Calculated properties

Crystal	Symmetry	Case	Theory	Remark	Result
W$_4$AlGeC$_2$	P$\bar{6}$m2	-	HSEsol	-	compression modulus 242 GPa
LiLuNiPb	F$\bar{4}$3m	+0.5% biaxial strain in the (001) plane	rev-vdW-DF2	doubtful: the k-points may have missed a band edge, or a crossing of bands	calculated lowest direct bandgap 0.839 eV
Ca$_2$AuO$_2$Cl	R$\bar{3}$m	-1% biaxial strain in the (0001) plane	rSCAN	-	CBM effective mass 0.58 m0
CrIr2Ni9	P4/mmm	-	OFR2	-	magnetic moment 0.21 μB/atom